{"formula": "thiospinel NiCo2S4", "xc": "DFT (PBE)", "shear modulus [GPa]": 53, "E [GPa]": 139}
{"formula": "Ba2N", "sg": "R-3m", "xc": "rev-vdW-DF2", "ρ [g/cm3]": 4.70, "energy above the convex hull of competing phases [meV per atom]": -78, "density of states at the Fermi energy [per eV per atom]": 0.78}